Computed values

When tetragonal Pd1 Si5 W4 [P4/mmm, No. 123] is calculated with vdW-DF-C09 (remark: doubtful: it includes the strain energy of another functional's geometry), the formation energy is -0.01 eV/atom.
When rhombohedral niobium gallium carbide [R3m, No. 160] is calculated with PBEsol, the volume is 14.2 Å³/atom.
When SrMn2Bi2 [I4/mmm] (at 0.5 GPa) is calculated with SevenNet-l3i5 (machine-learned potential) (remark: doubtful: it relaxed to a cell whose proportions differ from the given one's by over 8%), the volume is 27.0 Å³/atom.
When monoclinic As4 Ba2 Mg2 Sr1 [C2/m, No. 12] is calculated with PBEsol, the computed band gap is 0.00 eV.
We ran r2SCAN on hexagonal Cu1 In2 Ir1 Mg4 [P-6m2, No. 187] and found that its density is 6.255 g/cm³, its mean distance to the nearest neighbour is 2.712 Å, its lattice constant a is 4.578 Å, its lattice constant c is 8.522 Å and its mean distance from the Cu site to its 11 nearest neighbours is 2.904 Å.
We ran r2SCAN on hexagonal C2 In1 Nb4 Zn1 [P-6m2, No. 187] and found that its density of states within about 0.2 eV of the Fermi level is 0.385 states/eV per atom.
We ran r2SCAN on rhombohedral Al1 Nb3 Sn1 V3 [R3, No. 146] and found that its lattice constant a is 7.259 Å, its lattice constant c is 8.574 Å, its density is 7.351 g/cm³ and its mean distance to the nearest neighbour is 2.539 Å.
We ran r2SCAN+rVV10 on orthorhombic tin(II) selenide [Fmm2, No. 42] (P = 1 GPa) and found that its lowest optical phonon at the zone centre (negative if imaginary) is 21.17 cm⁻¹.